1. hexagonal ThAl3 (P6_3/mmc), neutral Th-on-Al antisite, 24-atom host supercell: r2SCAN mean outward NN displacement Δr around the defect 0.066 angstrom, maximum host-atom displacement 0.304 angstrom
2. trigonal CdHgZn4Te6 (P3m1), neutral Zn-on-Te antisite (site 5 of 6), 36 atoms per supercell, pure elements as reference: PBE (remark: doubtful) E_form 2.14 eV
3. hexagonal TaMoCN (P-6m2), (11-20) facet, 10.8 Å thick film: PBE DOS within ~0.2 eV of EF 0.455 states/eV per atom
4. monoclinic NbCr3C4 (C2/m), (100) facet, 4.8 Å thick film: PBE WF 3.80 eV